Computed values

Within DFT-LDA, Hg2SeTe (space group R-3m) (on the lattice of Pb2SeTe) is found to have a computed band gap of 0.0 eV.

Within GGA-PBE, AlInN4Sc2 (space group P2/m, #10) is found to have a computed band gap of 1.4 eV.